PBE predicts that AgCuAu2Sn2 (Cmcm) (-1.2% biaxial strain in the (001) plane) has a density of states within about 0.4 eV of the Fermi level of 0.327 states/eV per atom and a mean in-plane stress, positive in tension of -1.697 GPa.

PBEsol gives WMn3Co4P4 (Pm) (+1.5% biaxial strain in the (100) plane) a density of states within about 0.4 eV of the Fermi level of 0.598 states/eV per atom, a spin polarisation near the Fermi level of -12.05 % and a largest spin moment on one atom of 3.034 μB.

PBE+D3(BJ) predicts that Hf3Ta2S6Se4 (P3m1) (+2.4% biaxial strain in the (0001) plane, other dimensions held) has a density of states within about 0.4 eV of the Fermi level of 0.311 states/eV per atom, an energy relative to the unstrained cell of 12.12 meV/atom and a mean in-plane stress, positive in tension of 3.788 GPa.

LDA gives RuIr2NbO8 (Imm2) a density of states within about 0.4 eV of the Fermi level of 0.401 states/eV per atom.

r2SCAN gives ZrTi6PtSi8 (Pm) (+0.75% uniaxial strain along [001]) a density of states within about 0.4 eV of the Fermi level of 0.478 states/eV per atom, an energy relative to the unstrained cell of 0.184 meV/atom and a uniaxial stress, positive in tension of 0.631 GPa.

PBE+rVV10L predicts that WReTe4 (Pm) has a density of states within about 0.4 eV of the Fermi level of 0.398 states/eV per atom.

PBEsol gives SbB2P3 (Cmcm) a density of states within about 0.4 eV of the Fermi level of 0.299 states/eV per atom.

GFN1-xTB (tight binding) predicts that TaSi5C3Ge3 (Cm) has a density of states within about 0.4 eV of the Fermi level of 0.368 states/eV per atom.

PBE gives Sr3TiMoO7 (I4mm) (+2% biaxial strain in the (100) plane) a density of states within about 0.4 eV of the Fermi level of 0.233 states/eV per atom, an energy relative to the unstrained cell of 9.185 meV/atom and a mean in-plane stress, positive in tension of 5.496 GPa.

PBEsol gives Fe3C4 (Fd-3m) a density of states within about 0.4 eV of the Fermi level of 0.834 states/eV per atom, a spin polarisation near the Fermi level of 18.42 % and a largest spin moment on one atom of 1.316 μB.

PBE+D3(BJ) gives VW2MoS8 (P3m1) (at 2 GPa) a density of states within about 0.4 eV of the Fermi level of 0.165 states/eV per atom, a spin polarisation near the Fermi level of -20.32 % and a largest spin moment on one atom of 0.637 μB.

LDA predicts that Ta4RuS8 (P-3m1) has a density of states within about 0.4 eV of the Fermi level of 0.503 states/eV per atom.